[r²SCAN+rVV10] BaSrNi4 (Immm): formation energy per atom = 0.13 eV atom⁻¹
[r2SCAN] La2Ir2Au (Immm): formation energy per atom = -0.75 eV atom⁻¹
[OFR2] AlAuBaGe2 (I4mm, #107): formation energy per atom = -0.52 eV atom⁻¹
[LDA] ZnCsSbBr5Cl (P1, #1) (remark: doubtful: it includes the strain energy of another functional's geometry): formation energy per atom = -1.23 eV atom⁻¹
[MACE-MPA-0+D3(BJ) (machine-learned potential)] CdCaOS (P6_3mc, #186): formation energy per atom = -1.87 eV atom⁻¹
[MACE-MPA-0 (machine-learned potential)] LaCu2Si3 (P6/mmm): formation energy per atom = -0.33 eV atom⁻¹
[r2SCAN] ZnAuNb4C2 (P-6m2, #187): formation energy per atom = -0.48 eV atom⁻¹
[r2SCAN] VBa3Se5 (I4/mcm, #140): formation energy per atom = -1.87 eV atom⁻¹
[LDA] Zr2BTe (R-3m): formation energy per atom = -0.81 eV atom⁻¹
[SOGGA] SnGe3Si (Imm2, #44): formation energy per atom = 0.06 eV atom⁻¹
[r2SCAN] K2AuH5 (I4mm): formation energy per atom = -0.22 eV atom⁻¹
[BLYP] Mg2SiGe2 (Cm, #8) (remark: doubtful: it includes the strain energy of another functional's geometry): formation energy per atom = 0.08 eV atom⁻¹
[vdW-DF2] Hf2Pd3PtAu2 (C222): formation energy per atom = -0.71 eV atom⁻¹
[optB86b-vdW] Au4PdY (R3m, #160): formation energy per atom = -0.54 eV atom⁻¹
[AM05] HgCu2SiSeTe3 (Cm, #8): formation energy per atom = -0.06 eV atom⁻¹
[r2SCAN] Ti5ZrO6 (P-62m, #189): formation energy per atom = -2.80 eV atom⁻¹